Simulation summary

hafnon (HfO4Si), Be-for-Si substitution (Be_Si) by HSE (remark: this charge state isn't settled) => d_min(Be–O), q = -1 1.60 Å, off-center displacement of Be (charge state -1) 0.15 Å, d_min(Be–O), q = -2 1.63 Å, off-center displacement of Be (charge state -2) 0.01 Å